r2SCAN shifted to the HSE06 gap predicts that monoclinic BaC2 (barium carbide) (C2/c) has an onset of direct absorption at 1 per μm of 3.96 eV, a calculated onset above band gap of 0.70 eV, an onset of direct absorption at 10 per μm of 4.75 eV, a direct absorption at 589 nm of 0.00 per μm and an efficiency of an ideal solar cell 0.5 μm thick by direct absorption of 0.2 %. r2SCAN shifted to the HSE06 gap predicts that trigonal SrGeTeO6 (P312) has an onset of direct absorption at 1 per μm of 5.51 eV, a calculated onset above band gap of 0.38 eV, an onset of direct absorption at 10 per μm of 5.96 eV, a direct absorption at 589 nm of 0.00 per μm and an efficiency of an ideal solar cell 0.5 μm thick by direct absorption of 0.0 %. r2SCAN shifted to the HSE06 gap predicts that monoclinic VSrK2B5O12 (P2_1) has an onset of direct absorption at 1 per μm of 5.70 eV, a calculated onset above band gap of 0.02 eV, an onset of direct absorption at 10 per μm of 5.71 eV, a direct absorption at 589 nm of 0.00 per μm and an efficiency of an ideal solar cell 0.5 μm thick by direct absorption of 0.0 %. r2SCAN+rVV10 shifted to the HSE06 gap gives monoclinic C6H11N3O3 (P2_1) an onset of direct absorption at 1 per μm of 6.47 eV, a calculated onset above band gap of 0.25 eV, an onset of direct absorption at 10 per μm of 6.55 eV, a direct absorption at 589 nm of 0.00 per μm and an efficiency of an ideal solar cell 0.5 μm thick by direct absorption of 0.0 %.